{"compound": "the reaction CH3CH(CH3)C(CH3)CH3* → CH3C(CH3)C(CH3)CH3* + H* on Al/Ru-terminated RuAl(110)", "method": "r²SCAN+rVV10//rev-vdW-DF2", "remark": "not checked against measurements; the slab's lower magnetic state isn't used", "ΔE of reaction with adsorbates at infinite separation [eV]": -0.65}
{"compound": "otherwise clean Ge(001)-2×1", "system": "reaction F* + H* → HF(g) (recombinative desorption) at facing atoms of two dimer rows (Ge-F and Sn-H), 2.56 nm² cell", "method": "RPBE//r²SCAN+rVV10", "remark": "not checked against measurements", "ΔE_rxn (separated products) [eV]": 0.38, "pre-desorption reaction energy (to adsorbed products) [eV]": 0.31, "energy of desorption of the gaseous product [eV]": 0.07}
{"compound": "the reaction Hf(NH3)Br2* → HfBr2* + NH3* on Hf/N-terminated HfN(100)", "method": "r²SCAN+rVV10//rev-vdW-DF2", "remark": "this method puts whole depositions too far uphill", "ΔE of reaction with adsorbates at infinite separation [eV]": -0.06}
{"compound": "amorphous As2Se3 network", "system": "reaction As-As + H2 → As-H + H-As of one molecule with one As-As bond, lowest located in a site search for this bond type", "method": "r²SCAN on r²SCAN+rVV10 geometries", "remark": "the same calculation in r2SCAN+rVV10 missed its lab check on reaction energies; a learned potential made the glass", "reaction energy relative to the gas-phase molecule and the pristine glass (negative = exothermic) [eV]": 0.21}
{"compound": "amorphous HfO2 with 6.7×10¹⁴ F atoms/cm²", "system": "etch step *HfF4 + HF(g) → *HfF4-F + H (on 1 O), where F is shared with Hf (HF splitting its H-F bond), bonded neighbors of one Hf in the initial state: O (1.96, 2.03, 2.03 Å), F (2.16, 2.18, 2.25, 2.43 Å), lateral cell area 1.19 nm²", "method": "rev-vdW-DF2//r²SCAN+rVV10", "remark": "not checked against measurements; one patch of a glass that a learned potential made; one site of one small amorphous model; other bonds change too; the product isn't quite the equation's; the surface is metastable, as it has a lower form", "reaction energy ΔEr from the isolated reactants to the product [eV]": -0.69}
{"compound": "HCHO* → CH2* + O* on Ir(111) precovered with 7.8 CO/nm²", "system": "simulation cell of 1.03 nm² in the surface plane", "method": "optB88-vdW//rev-vdW-DF2", "remark": "not checked against measurements; the layer rearranges into a higher form than its reference, and a lower one may exist", "ΔE of reaction with adsorbates at infinite separation [eV]": 0.16}
{"compound": "CH3CH2CHC_ads → CH3CHCHC_ads + H_ads on aluminum-terminated Ni2Al3(10-11)", "method": "optB88-vdW//rev-vdW-DF2", "remark": "not checked against measurements", "ΔE of reaction with adsorbates at infinite separation [eV]": 0.02}
{"compound": "uncovered (10-10) surface of beta-phase Si3N4", "system": "etch step HCl(g) → Cl (on 1 Si) + H (on 1 N) (HCl splitting its H-Cl bond, starting over Si and N), periodic slab with a lateral area of 1.32 nm²", "method": "RPBE//r²SCAN+rVV10", "remark": "not checked against measurements", "energy of the product state with respect to the non-interacting reactants [eV]": -3.61}
{"compound": "α-cristobalite SiO2(101) surface with 4.9 single silanol groups/nm²", "system": "reaction Mg-O-H* + AlMe3 → Mg-O-AlMe2* + CH4 (next cycle's ligand exchange; following O-H* + MgCp2 → O-Mg(C5H5)* + CpH and then O-Mg(C5H5)* + H2O → O-Mg(OH)* + CpH; the grafted Mg is bonded to two O and one OH of the surface), periodic cell with a 1.63 nm² cross section", "method": "HSE06-D3(BJ)//r²SCAN+rVV10", "remark": "not checked against measurements; the reference surface relaxed to a lower form; the starting fragment isn't quite the equation's; the surface rearranged as it relaxed", "reaction energy with reactants and products at infinite separation [eV]": -1.38, "ΔE_rxn (separated reactants → separated products, best site found) [eV]": -1.47, "relative energy of the adsorbed product state before desorption (separated reactants = 0) [eV]": -1.58, "volatile by-product desorption energy [eV]": 0.19}
{"compound": "elementary step SiH3Cl* → SiH2Cl* + H* on the Pt-precovered (17.7 per nm²) Si-terminated PtSi(011) surface, axes b < a < c", "system": "simulation cell of 1.58 nm² in the surface plane", "method": "r²SCAN+rVV10//rev-vdW-DF2", "remark": "not checked against measurements; an adsorbed state may be short-lived; it may split as it lands", "ΔE of reaction with adsorbates at infinite separation [eV]": -1.37}
{"compound": "reaction AlF* + H* → Al* + HF* on Al-terminated D023-ZrAl3(110)", "method": "RPBE//rev-vdW-DF2", "remark": "this method puts whole depositions too far uphill", "ΔE of reaction with adsorbates at infinite separation [eV]": 1.55}
{"compound": "hydroxylated rutile SnO2(110) at terminal and bridging OH coverages of 4.7 and 4.7 per nm²", "system": "reaction O-H* + O-ZnEt* → (O)2Zn* + C2H6 (later ligand exchange; following O-H* + ZnEt2 → O-ZnEt* + C2H6; the grafted Zn is bonded to one O and one OH of the surface), 1.29 nm² slab cell", "method": "r²SCAN+rVV10", "remark": "not checked against measurements; sensitive to the slab's thickness", "ΔE_rxn (separated products) [eV]": 0.48, "pre-desorption reaction energy (to adsorbed products) [eV]": -0.03, "energy of desorption of the gaseous product [eV]": 0.51}
{"compound": "OSG (SiCOH) with a Si-CH2-Si to Si-O-Si ratio of 1:3 (Si32C16O48H32 cell)", "system": "reaction Si-C + CH3OH → Si-OCH3 + H-C of one molecule with one Si-C bond, single site chosen for a low-energy transition state: bond length 1.86 Å, Si under attack with 3 O and 1 C neighbors, departing C with 2 H and 2 Si neighbors and angles to the bond of 108°, 111° and 114°", "method": "r²SCAN on r²SCAN+rVV10 geometries", "remark": "the same calculation in r2SCAN+rVV10 missed its lab check on reaction energies; the glass is a bond-switching model", "reaction energy relative to the gas-phase molecule and the pristine glass (negative = exothermic) [eV]": -0.52}
{"compound": "slab of Si(110) whose top-layer atoms are each capped with one H", "system": "etch step (*Si)(*SiH)2Si• + XeF2(g) → (*Si)(*SiH)2SiF + XeF(g) (the dangling bond taking F from XeF2), periodic slab with a lateral area of 1.25 nm²", "method": "rev-vdW-DF2//r²SCAN+rVV10", "remark": "not checked against measurements; other bonds change too", "ΔE_rxn with reactants and products at infinite separation [eV]": -2.98, "relative energy of the adsorbed product state (separated reactants = 0) [eV]": -5.75, "desorption energy E_des of the volatile product [eV]": 2.77}
{"compound": "Rh(CH2CHCHCH2)* + O* -> Rh(CH2CHCHCH)* + OH* on Rh (100)", "method": "rev-vdW-DF2", "remark": "this method puts whole depositions too far uphill", "ΔE of reaction with adsorbates at infinite separation [eV]": -0.08}
{"compound": "reaction Ni(dmap)* + H* → Ni* + Hdmap* on Ni/Si-terminated NiSi(010) (axes b < a < c)", "system": "Hdmap: 1-dimethylamino-2-propanol, dmap: 1-dimethylamino-2-propoxide", "method": "RPBE//rev-vdW-DF2", "remark": "this method puts whole depositions too far uphill", "ΔE of reaction with adsorbates at infinite separation [eV]": 1.52}
{"compound": "(0001)-oriented α-Al2O3 with a hydroxylated surface, 15.3 bridge-bonded OH per nm²", "system": "reaction O-H* + SiH(NMe2)3 → O-SiH(NMe2)2* + HNMe2 (first ligand exchange), 1.37 nm² slab cell", "method": "ωB97M-V//r²SCAN+rVV10", "remark": "not checked against measurements", "reaction energy ΔE, separated reactants → separated products, at the most favorable site found [eV]": -1.07}
{"compound": "amorphous HfSiO4 network", "system": "reaction Si-O + CH3OH → Si-OCH3 + H-O of one molecule with one Si-O bond, local geometry of one site selected for a low transition state: Si–O 1.6 Å, Si–O–Si 130°, 4 O nearest neighbours at the attacked Si, 2 Si at the leaving O", "method": "rev-vdW-DF2 on r²SCAN+rVV10 geometries", "remark": "the same calculation in r2SCAN+rVV10 missed its lab check on reaction energies; a learned potential made the glass; the search is unsure in glasses with a metal; the molecule splits at another bond first; the attacked bond doesn't fully break", "reaction energy relative to the gas-phase molecule and the pristine glass (negative = exothermic) [eV]": -0.54}
{"compound": "CH3CH(CH2)N(a) → CH3CH(CH)N(a) + H(a) on CoSi2(110)-Co/Si", "method": "rev-vdW-DF2", "remark": "not checked against measurements", "ΔE of reaction with adsorbates at infinite separation [eV]": 0.05}
{"compound": "the reaction CH3CH2I* → CH2CH2I* + H* on Mo(110) precovered with 1.8 CH2CHCHCH2 per nm²", "system": "1.12 nm² cell", "method": "RPBE//rev-vdW-DF2", "remark": "not checked against measurements; an adsorbed state may be short-lived; the layer has a lower arrangement that the search missed", "ΔE of reaction with adsorbates at infinite separation [eV]": 0.08}
{"compound": "bare 4H-SiC(11-20)", "system": "etch step CCl4(g) → CCl3 (on 1 Si) + Cl (on 1 Si), where the CCl3 is held only through its Cl, with no bond from its C to the surface (CCl4 breaking its C-Cl bond), lateral cell area of 1.07 nm²", "method": "RPBE//r²SCAN+rVV10", "remark": "not checked against measurements; a far lower form of the product probably exists", "reaction energy ΔEr from the isolated reactants to the product [eV]": 0.01}
{"compound": "amorphous InGaZnO4 network", "system": "reaction In-O + HBr → In-Br + H-O of one molecule with one In-O bond, lowest located in a site search for this bond type", "method": "r²SCAN on r²SCAN+rVV10 geometries", "remark": "the same calculation in r2SCAN+rVV10 missed its lab check on reaction energies; a learned potential made the glass; the search is unsure in glasses with a metal; includes a lasting rearrangement of the glass", "reaction energy relative to the gas-phase molecule and the pristine glass (negative = exothermic) [eV]": 0.07}
{"compound": "NH3* → NH2* + H* on Ru/Si-terminated CsCl-type RuSi(110) with 10.3 Si/nm² preadsorbed", "system": "simulation cell of 0.97 nm² in the surface plane", "method": "r²SCAN+rVV10//rev-vdW-DF2", "remark": "not checked against measurements", "ΔE of reaction with adsorbates at infinite separation [eV]": -0.44}
{"compound": "*CH2CHCH → *CHCHCH + *H over Pt(111)", "method": "rev-vdW-DF2", "remark": "not checked against measurements", "ΔE of reaction with adsorbates at infinite separation [eV]": 0.14}
{"compound": "amorphous Ga2O3", "system": "reaction Ga-O + NH3 → Ga-NH2 + H-O of one molecule with one Ga-O bond, at one 2.01 Å bond picked as typical, with the attacked Ga bonded to 6 O, and the leaving O to 3 Ga at angles of 112° and 136° to the bond", "method": "rev-vdW-DF2 on r²SCAN+rVV10 geometries", "remark": "the same calculation in r2SCAN+rVV10 missed its lab check on reaction energies; a learned potential made the glass; other bonds change too; the search is unsure in glasses with a metal; includes a lasting rearrangement of the glass", "reaction energy relative to the gas-phase molecule and the pristine glass (negative = exothermic) [eV]": 1.70}
{"compound": "Si2H6* + Br* → SiH3SiH2* + HBr* over the Mo/Si-terminated (110) face of tetragonal MoSi2", "method": "r²SCAN+rVV10//rev-vdW-DF2", "remark": "not checked against measurements; an adsorbate has partly split", "ΔE of reaction with adsorbates at infinite separation [eV]": 0.93}
{"compound": "SiHBr_ads → SiBr_ads + H_ads on silicon-terminated Mo5Si3(110)", "method": "optB88-vdW//rev-vdW-DF2", "remark": "not checked against measurements", "ΔE of reaction with adsorbates at infinite separation [eV]": -0.18}
{"compound": "bare Si0.5Ge0.5(100), with buckled dimers (p(2×2))", "system": "etch step (*Ge)2(*SiF)GeF → the surface without it + GeF2(g) (GeF2 leaving, with its neighbour's F; once the site has reacted with 1 F2), 1.22 nm² cell", "method": "HSE06-D3(BJ)//r²SCAN+rVV10", "remark": "not checked against measurements; one random arrangement of the alloy; other bonds change too", "reaction energy (to the separated products, at the best site found) [eV]": 4.78}
{"compound": "CH3OH_ads → CH2OH_ads + H_ads on aluminum-terminated NiAl(100)", "method": "RPBE//rev-vdW-DF2", "remark": "not checked against measurements", "ΔE of reaction with adsorbates at infinite separation [eV]": -0.46}
{"compound": "the reaction Ti(CH3)Cp2* → TiCp2* + CH3* on Si/Ti-terminated Ti5Si3(0001)", "method": "RPBE//rev-vdW-DF2", "remark": "this method puts whole depositions too far uphill; the program warned about an electronic state; an adsorbate's ring lies on the surface, and has nearly left its metal", "ΔE of reaction with adsorbates at infinite separation [eV]": -0.85}
{"compound": "amorphous WO3 network", "system": "reaction W-O + H2S → W-SH + H-O of one molecule with one W-O bond, lowest located in a site search for this bond type", "method": "r²SCAN+rVV10", "remark": "this method missed its lab check on reaction energies; a learned potential made the glass; its cells are open ones, with large voids; the search is unsure in glasses with a metal; the attacked bond doesn't fully break", "reaction energy relative to the gas-phase molecule and the pristine glass (negative = exothermic) [eV]": -1.06}
{"compound": "step ZrI4* + SiI3* → ZrI3* + SiI4* on the Si-terminated (021) facet of ZrSi2 (axes c < a < b)", "method": "optB88-vdW//rev-vdW-DF2", "remark": "this method puts whole depositions too far uphill", "ΔE of reaction with adsorbates at infinite separation [eV]": 0.33}